Q: What does HSE give for Sn on In's site next to a vacancy of Ga in InGaZnO4 (space group P2/m) (Ga and Zn ordered in rows, charge -1, spin 1/2, on the In site with 6 O at a mean 2.19 Å, about C1 symmetry, nucleus: Sn with 6 O at 2.01 to 2.14 Å, part of the defect, 4.86 Å from the atom with the most spin) (remark: the isotropic part lacks core polarization)?
A: The isotropic ¹¹⁹Sn hyperfine coupling constant A_iso is 9.96 MHz and the anisotropic ¹¹⁹Sn hyperfine coupling constant b (A∥ = a + 2b) is -0.41 MHz.

Q: What does PBEsol on HSE06 geometries give for a vacancy of Sn next to interstitial H in rutile SnO2 (space group P42/mnm) (charge -2, spin 1/2, about C1 symmetry, nucleus: Sn with 6 O at 2.02 to 2.07 Å, 2.07 Å from the atom with the most spin) (remark: the isotropic part lacks core polarization)?
A: The isotropic ¹¹⁹Sn hyperfine coupling constant A_iso is 241 MHz and the anisotropic ¹¹⁹Sn hyperfine coupling constant b (A∥ = a + 2b) is 4.24 MHz.

Q: What does r2SCAN on HSE06 geometries give for the Sn–F complex (Sn_Si–Fᵢ) in α-quartz silica (space group P3₂21, no. 154) (charge 0, spin 1/2, about C1 symmetry, nucleus: Sn with 4 O at 1.90 to 2.07 Å and 1 F at 2.02 Å, part of the defect, 2.07 Å from the atom with the most spin) (remark: HSE06, which gave the structure, may spread the hole too far; the isotropic part lacks core polarization)?
A: The isotropic ¹¹⁹Sn hyperfine coupling constant A_iso is 170 MHz and the anisotropic ¹¹⁹Sn hyperfine coupling constant b (A∥ = a + 2b) is 8.89 MHz.

Task: estimate the HSE result for Sn on Zn's site next to a vacancy of Zn in wurtzite ZnO (space group P63mc) (charge +2, spin 1, about Cs symmetry, nucleus: Sn with 5 O at 1.93 to 2.33 Å, part of the defect, 4.42 Å from the atom with the most spin) (remark: the isotropic part lacks core polarization).
Answer: isotropic ¹¹⁹Sn hyperfine coupling constant A_iso 6.12 MHz and anisotropic ¹¹⁹Sn hyperfine coupling constant b (A∥ = a + 2b) -0.22 MHz